Cu1 Fe1 Ni1 Rh1 (#216) by r2SCAN → elastic shear modulus 68.9 GPa, elastic modulus (E) 186 GPa, Poisson's ratio 0.35, crystal density 9.61 g/cm^3, bulk modulus B 205 GPa, universal anisotropy factor AU 3.5
Co1 Ga2 Mn1 (#139) by r2SCAN → elastic shear modulus 72.0 GPa, elastic modulus (E) 182 GPa, Poisson's ratio 0.27, crystal density 8.04 g/cm^3, bulk modulus B 129 GPa, universal anisotropy factor AU 0.39
C2 Mg1 Mn1 O6 (#148) by r²SCAN+U → elastic shear modulus 58.2 GPa, elastic modulus (E) 149 GPa, Poisson's ratio 0.28, crystal density 3.38 g/cm^3, bulk modulus B 110 GPa, universal anisotropy factor AU 0.85
Al5 Ni2 Ti1 (#139) by r2SCAN → elastic shear modulus 94.7 GPa, elastic modulus (E) 231 GPa, Poisson's ratio 0.22, crystal density 4.56 g/cm^3, bulk modulus B 136 GPa, universal anisotropy factor AU 0.15
Cr2 O7 Tl2 (#2) by r2SCAN → elastic shear modulus 8.0 GPa, elastic modulus (E) 21.4 GPa, Poisson's ratio 0.34, crystal density 5.62 g/cm^3, bulk modulus B 19.5 GPa, universal anisotropy factor AU 3.5; vs expt.: density 5.5 g/cm³
Bi1 Sb11 (#8) by r²SCAN+rVV10 → elastic shear modulus 24.7 GPa, elastic modulus (E) 60.9 GPa, Poisson's ratio 0.23, crystal density 6.88 g/cm^3, bulk modulus B 34.2 GPa, universal anisotropy factor AU 3.2
Mn3 Si1 Zr2 (#194) by r2SCAN → elastic shear modulus 83.8 GPa, elastic modulus (E) 190 GPa, Poisson's ratio 0.13, crystal density 6.39 g/cm^3, bulk modulus B 86.4 GPa, universal anisotropy factor AU 0.02
Ge1 Mn1 O3 (#51) by r²SCAN+U → elastic shear modulus 76.7 GPa, elastic modulus (E) 203 GPa, Poisson's ratio 0.32, crystal density 5.67 g/cm^3, bulk modulus B 192 GPa, universal anisotropy factor AU 2.1; vs expt.: Ge1 Mn1 O3 (orthopyroxene, Pbca): density 4.777 g/cm³ (calculated from lattice constants, X-ray diffraction)
Ge2 Ir1 Mg2 (#12) by r2SCAN → elastic shear modulus 34.7 GPa, elastic modulus (E) 92.6 GPa, Poisson's ratio 0.33, crystal density 7.16 g/cm^3, bulk modulus B 91.3 GPa, universal anisotropy factor AU 0.75
Cr1 Cu1 Se4 Ti1 (#74) by r2SCAN → elastic shear modulus 32.3 GPa, elastic modulus (E) 85.3 GPa, Poisson's ratio 0.32, crystal density 5.55 g/cm^3, bulk modulus B 79.9 GPa, universal anisotropy factor AU 0.12; vs expt.: Cr1 Cu1 Se4 Ti1 (spinel, Fd-3m): density 5.575 g/cm³ (X-ray density)
O11 Si4 V2 (#2) by r²SCAN+U → elastic shear modulus 53.5 GPa, elastic modulus (E) 135 GPa, Poisson's ratio 0.26, crystal density 3.30 g/cm^3, bulk modulus B 86.6 GPa, universal anisotropy factor AU 1.1
Ta4WRh (P4/mmm) by r2SCAN → elastic shear modulus 74.0 GPa, elastic modulus (E) 201 GPa, Poisson's ratio 0.36, crystal density 16.6 g/cm^3, bulk modulus B 239 GPa, universal anisotropy factor AU 0.27
Ge1 Si3 Y4 (#25) by r2SCAN → elastic shear modulus 68.1 GPa, elastic modulus (E) 164 GPa, Poisson's ratio 0.20, crystal density 4.84 g/cm^3, bulk modulus B 91.4 GPa, universal anisotropy factor AU 0.43
ScRuIn3 (Pm-3m) by r2SCAN → elastic shear modulus 44.1 GPa, elastic modulus (E) 116 GPa, Poisson's ratio 0.32, crystal density 8.19 g/cm^3, bulk modulus B 106 GPa, universal anisotropy factor AU 2.7
As1 Ca1 O6 Pd1 (#149) by r2SCAN → elastic shear modulus 52.6 GPa, elastic modulus (E) 138 GPa, Poisson's ratio 0.31, crystal density 4.83 g/cm^3, bulk modulus B 108 GPa, universal anisotropy factor AU 0.86
As3 Ge1 La6 S2 (#12) by r²SCAN+rVV10 → elastic shear modulus 43.0 GPa, elastic modulus (E) 108 GPa, Poisson's ratio 0.25, crystal density 5.84 g/cm^3, bulk modulus B 72.5 GPa, universal anisotropy factor AU 1.0